{"formula": "Ta3NbO10", "sg": "Amm2", "case": "-1.6% biaxial strain in the (001) plane", "xc": "SevenNet-l3i5 (machine-learned potential)", "strain energy per atom [meV atom⁻¹]": 4.648, "direction-averaged in-plane stress σip (positive for tension) [GPa]": -2.600}
{"formula": "In3Ag5O4", "sg": "C2/m", "case": "at 4 GPa", "xc": "PBE", "longest In–neighbour distance in the first coordination sphere [Å]": 2.342, "relative change in volume ΔV/V0 [%]": -7.908}
{"formula": "cubic BaTiO3", "sg": "Pm-3m", "case": "+2.4% biaxial strain in the (001) plane", "xc": "GW (G0W0 from LDA)", "theoretical lowest direct band-gap energy E_dir [eV]": 3.109, "measured": "unstrained BaTiO3 (Pm-3m): band gap 3.41 eV (thermal gap from high-temperature equilibrium conductivity (above 600 C), conductivity minimum vs PO2)"}
{"formula": "1T-titanium diselenide", "sg": "P-3m1", "case": "-2.4% biaxial strain in the (0001) plane", "xc": "r2SCAN+rVV10", "remark": "without LO-TO splitting", "highest optical phonon frequency at Γ [cm^-1]": 323}
{"formula": "ScGa2AlN4", "sg": "Pm", "case": "+2% uniaxial strain along [010]", "xc": "PBE", "a-axis length [Å]": 5.226, "unit cell dimension b [Å]": 3.333, "c [Å]": 5.643, "density ρ [g/cm^3]": 4.517, "mean nearest-neighbour distance [Å]": 1.953, "shortest Al–neighbor distance in the first coordination shell [Å]": 1.889}
{"formula": "PbSrZr2O6", "sg": "Pmm2", "xc": "PBE", "remark": "doubtful", "formation energy [eV/atom]": -2.86}
{"formula": "HZO (HfZrO4)", "sg": "Cmmm", "case": "at 8 GPa", "xc": "PBEsol", "longest O–neighbour distance in the first coordination sphere [Å]": 2.076, "relative change in volume ΔV/V0 [%]": -3.375}
{"formula": "ZnSiO3", "sg": "C2/m", "case": "+2% uniaxial strain along [010]", "xc": "PBE0@PBE", "theoretical lowest direct band-gap energy E_dir [eV]": 5.362}